DFT results

r2SCAN+rVV10 predicts that the removal of one surface atom as In(g) on initially bare InP(110), after adsorbing 4.1 O per nm² (1.47 nm² cell) (remark: not checked against measurements; a rebuilt layer, which a real surface needn't reach; an upper bound) has a ΔE_rem (minimum over sites found, any ligands supplied by the surface) of 3.35 eV.
r2SCAN+rVV10 predicts that the reaction Si-Si + NH3 → Si-NH2 + H-Si of one molecule with one Si-Si bond in amorphous SiOₓ with x = 1.75 (modelled as Si40O70) (at one 2.3 Å bond picked for a low product, with the attacked Si bonded to 3 O and 1 Si, and the leaving Si to 3 O and 1 Si at angles of 110°, 110° and 111° to the bond) (remark: the glass is a bond-switching model) has a zero-point energy correction to the pre-reaction complex energy (relative to the free gas and the empty glass) of 0.15 eV and a ZPE correction to ΔE_rxn (relative to the separated gas molecule and glass) of 0.06 eV.